DFT results

With r²SCAN+D3(BJ), we obtain for Sr2Ca4Te3Se3 (C2/m) (remark: doubtful: it includes the strain energy of another functional's geometry) a mixing enthalpy with respect to Immm SrCa₂Te₃ and Immm SrCa₂Se₃ of 25.68 meV per atom.